Simulation summary

Crystal & Space group & Functional & Electrons per atom (filled shells, Y 4d) & Band centre from the Fermi level (filled shells, Y 4d) [eV] & Electrons per atom (filled shells, Sc 3d) & Band centre from the Fermi level (filled shells, Sc 3d) [eV] & Electrons per atom (filled shells, Pt 5d) & Band centre from the Fermi level (filled shells, Pt 5d) [eV] \\
\hline
Pt$_{2}$MgSc$_{2}$Y & #164 & r²SCAN & 2.2 & -2.09 & 1.9 & -2.16 & 9.0 & -3.58 \\